Computed values

Formula; Symmetry; Case; Method; Remark; Overall reaction energy per atom removed [eV]
HfF4(100); -; reaction Hf* + 4 F* + 4 NH3(g) → Hf vacancy + Hf(NH2)4(g) + 4 HF(g) at a top Hf atom (originally bonded to 6 F), 1.52 nm² cell; rev-vdW-DF2//r2SCAN+rVV10; r2SCAN+rVV10 missed its lab check on which materials etch; 7.56
CuCl (110); -; reaction Cu* + Cl* + CH4(g) → Cu vacancy + Cu(CH3)(g) + HCl(g) at a top Cu atom (originally bonded to 3 Cl), 1.60 nm² surface cell; ωB97M-V//r2SCAN+rVV10; "r2SCAN+rVV10 missed its lab check on which materials etch; the whole slab distorted, so it may not be the real surface"; 4.30
amorphous GaF3 model; -; reaction Ga* + 3 F* + 3 C2H6(g) → Ga vacancy + Ga(C2H5)3(g) + 3 HF(g) at a top Ga atom (originally bonded to 5 F), 1.39 nm² surface cell; ωB97M-V//r2SCAN+rVV10; "r2SCAN+rVV10 missed its lab check on which materials etch; one site of one small amorphous model"; 5.98
LiF (100); -; reaction Li* + F* + Htfac(g) → Li vacancy + Li(tfac)(g) + HF(g) (tfac = trifluoroacetylacetonate) at a top Li atom (originally bonded to 5 F), 1.18 nm² surface cell; HSE06-D3(BJ)//r2SCAN+rVV10; r2SCAN+rVV10 missed its lab check on which materials etch; 3.30
periodic bulk crystal of MnCl2; R-3m; etch reaction MnCl2(s) + 2 HNMe2(g) → Mn(NMe2)2(g) + 2 HCl(g); ωB97M-V//r2SCAN+rVV10; only r2SCAN+rVV10 has a lab check's verdict; 5.40
periodic bulk crystal of MgCl2; R-3m; etch reaction MgCl2(s) + Hdmae(g) → MgCl(dmae)(g) + HCl(g) (dmae = 2-dimethylaminoethoxide); HSE06-D3(BJ)//r2SCAN+rVV10; only r2SCAN+rVV10 has a lab check's verdict; 2.79
fluorinated (-111) facet of m-HfO2 carrying 18.3 F per square nanometre; -; "reaction Hf* + 4 F* + CH3CN(g) → Hf vacancy + HfF4(CH3CN)(g) at a top Hf atom (originally bonded to 6 F; already out on the surface, 6.3 Å from its lattice site), restructured surface, 1.31 nm² supercell"; HSE06-D3(BJ)//r2SCAN+rVV10; "not checked against measurements; the surface has many rebuilt forms, and lower ones may exist; the surface is metastable, as it has a lower form"; 1.67
SnF4 (001); -; reaction Sn* + 4 F* + 3 HBr(g) → Sn vacancy + SnFBr3(g) + 3 HF(g) at a top Sn atom (originally bonded to 6 F), 1.65 nm² surface cell; HSE06-D3(BJ)//r2SCAN+rVV10; r2SCAN+rVV10 missed its lab check on which materials etch; 2.04
ScF3(100) surface at its five-coordinated site; -; reaction Sc* + 3 F* + 2 THF(g) → Sc vacancy + ScF3(THF)2(g) at a top Sc atom (originally bonded to 5 F), 1.62 nm² surface cell; rev-vdW-DF2//r2SCAN+rVV10; "not checked against measurements; includes a rearrangement of the surface; the vacancy's form may be peculiar to r2SCAN+rVV10"; 2.76
FeF3(01-12) at its fivefold site; -; reaction Fe* + 3 F* + 3 Hhfac(g) → Fe vacancy + Fe(hfac)3(g) + 3 HF(g) at a top Fe atom (originally bonded to 5 F), 1.33 nm² cell; r2SCAN+rVV10; "this method missed its lab check on which materials etch; another spin state is close in energy"; 3.26
periodic bulk crystal of InF3; R-3c; etch reaction InF3(s) + DME(g) → InF3(DME)(g) (DME = 1,2-dimethoxyethane); ωB97M-V//r2SCAN+rVV10; only r2SCAN+rVV10 has a lab check's verdict; 1.76
α-AlF3(11-20); -; reaction Al* + 3 F* + 2 Zn(C2H5)2(g) → Al vacancy + AlF(C2H5)2(g) + 2 ZnF(C2H5)(g) at a top Al atom (originally bonded to 5 F), 1.39 nm² cell; r2SCAN+rVV10; this method missed its lab check on which materials etch; 5.65
fluorinated alpha-Al2O3(0001), 15.3 F/nm²; -; reaction Al* + 3 F* + 2 NH3(g) → Al vacancy + AlF(NH2)2(g) + 2 HF(g) at a top Al atom (originally bonded to 3 O and 3 F), 1.37 nm² surface cell; HSE06-D3(BJ)//r2SCAN+rVV10; r2SCAN+rVV10 missed its lab check on which materials etch; 6.36
amorphous HfOF2 model; -; reaction Hf* + 4 F* + 2 NH3(g) → Hf vacancy + HfF4(NH3)2(g) at a top Hf atom (originally bonded to 6 F), 1.39 nm² surface cell; HSE06-D3(BJ)//r2SCAN+rVV10; "not checked against measurements; one site of one small amorphous model"; 0.65
ZnF2 (110); -; reaction Zn* + 2 F* + Hacnac(g) → Zn vacancy + ZnF(acnac)(g) + HF(g) (acnac = 4-iminopent-2-en-2-olate) at a top Zn atom (originally bonded to 5 F), 1.65 nm² surface cell; rev-vdW-DF2//r2SCAN+rVV10; r2SCAN+rVV10 missed its lab check on which materials etch; 2.63
clean rutile GeO2(110) surface; -; reaction Ge* + 4 Hhfac(g) → Ge vacancy holding 4 H + Ge(hfac)4(g) at a top Ge atom (originally bonded to 5 O), 1.43 nm² surface cell; rev-vdW-DF2//r2SCAN+rVV10; "r2SCAN+rVV10 missed its lab check on which materials etch; sensitive to the slab's thickness"; -0.66